Simulation summary

- Zr2FeIr [#123], up-up-down spin configuration: DFT (LDA) (remark: doubtful) energy relative to the parallel start 12.59 meV per Fe atom
- Fe3Pt [#223], up-up-down spin configuration: DFT-HSE06 (remark: doubtful) energy relative to the parallel start 288.6 meV per Fe atom
- BaFeO2H [#123], 120-degree spiral spin configuration: DFT (LDA) (remark: doubtful) energy relative to the parallel start -73.36 meV per Fe atom
- RuFe2AlC [#123], 120-degree spiral spin configuration: DFT (LDA) (remark: doubtful) energy relative to the parallel start 3.454 meV per Fe atom
- TiFe2In [#123], ++−− spin pattern: DFT-r2SCAN (remark: doubtful) energy relative to the parallel start 76.57 meV per Fe atom
- ZrFeOs2B2 [#65], 120-degree spiral spin configuration: DFT-HSE06 (remark: doubtful) energy relative to the parallel start 92.95 meV per Fe atom
- FeIr2 [#164], up-up-down spin configuration: PBEsol+SOC (remark: doubtful) energy relative to the parallel start -12.52 meV per Fe atom
- HfFe4Al [#216], ++−− spin pattern: DFT-r2SCAN (remark: doubtful) energy relative to the parallel start 351.4 meV per Fe atom
- CuFeCoSnGe [#51], ++−− spin pattern: DFT-r2SCAN (remark: doubtful) energy relative to the parallel start 39.58 meV per Fe atom
- CaFeTeO6 [#149], 120-degree spiral spin configuration: LDA+U (remark: doubtful) energy relative to the parallel start 3.854 meV per Fe atom
- Fe2TlTe3 [#63], ++−− spin pattern: DFT-r2SCAN (remark: doubtful) energy relative to the parallel start -61.73 meV per Fe atom
- FePd2Zn [#139], ++−− spin pattern: DFT-HSE06 (remark: doubtful) energy relative to the parallel start 80.13 meV per Fe atom
- Fe6Al2O [#225], 120-degree spin ordering: DFT-PBEsol (remark: doubtful) energy relative to the parallel start 37.76 meV per Fe atom
- PdFeOTe [#59], ++−− spin pattern: DFT-r2SCAN (remark: doubtful) energy relative to the parallel start 32.54 meV per Fe atom
- Zn2Fe3Ge [R-3m], spins up-up-down: MS-B86bl (remark: doubtful) energy relative to the parallel start 175.1 meV per Fe atom
- epsilon-elemental iron, 120-degree spiral spin configuration: DFT-PBEsol energy relative to the parallel start -0.024 meV per Fe atom
- langasite-type Sr3Fe3Si2NbO14, up-up-down spin configuration: DFT-PBEsol energy relative to the parallel start -65.38 meV per Fe atom
- MgFeSn [#129], ++−− spin pattern: DFT-PBEsol (remark: doubtful) energy relative to the parallel start 33.46 meV per Fe atom
- TaFe [#221], tetrahedral spin order: DFT (LDA) (remark: doubtful) energy relative to the parallel start 45.08 meV per Fe atom
- Pt2FeNi2Si2 [#12], up-up-down spin configuration: DFT-PBEsol (remark: doubtful) energy relative to the parallel start 17.69 meV per Fe atom
- FeIn [P6/mmm], spins up-up-down: r2SCAN+SOC (remark: doubtful) energy relative to the parallel start 277.9 meV per Fe atom
- Zr2FeAl3 [#166], tetrahedral spin order: DFT (LDA) (remark: doubtful) energy relative to the parallel start 1.779 meV per Fe atom
- FeNi2Se4 [#12], up-up-down spin configuration: OFR2 (remark: doubtful: it includes the strain energy of another functional's geometry) energy relative to the parallel start -2.094 meV per Fe atom
- KFeO3 [Pm-3m], spins 120° spiral: DFT-PBEsol (remark: doubtful) energy relative to the parallel start 204.3 meV per Fe atom
- FePd3B4 [#25], up-up-down spin configuration: DFT-r2SCAN (remark: doubtful) energy relative to the parallel start -3.452 meV per Fe atom
- lithium iron dioxide (LiFeO2) [#141], 90-degree spiral spin configuration: DFT-PBEsol (remark: doubtful) energy relative to the parallel start 31.81 meV per Fe atom
- Fe2Ir3 [C2/m], spins up-up-down: DFT-r2SCAN (remark: doubtful) energy relative to the parallel start 49.82 meV per Fe atom
- NaFeH3 [#194], ++−− spin pattern: DFT-r2SCAN (remark: doubtful) energy relative to the parallel start 263.9 meV per Fe atom
- TaFePt2 [I4/mmm], spins up-up-down: DFT-r2SCAN (remark: doubtful) energy relative to the parallel start 108.8 meV per Fe atom
- NbFe4Rh [F-43m], spins up-up-down-down: DFT-r2SCAN (remark: doubtful) energy relative to the parallel start 427.7 meV per Fe atom
- Fe3Ge2 [#166], up-up-down spin configuration: DFT-r2SCAN (remark: doubtful) energy relative to the parallel start 293.6 meV per Fe atom
- FeBi2 [#140], up-down-up-down spin configuration: DFT (LDA) (remark: doubtful) energy relative to the parallel start 204.2 meV per Fe atom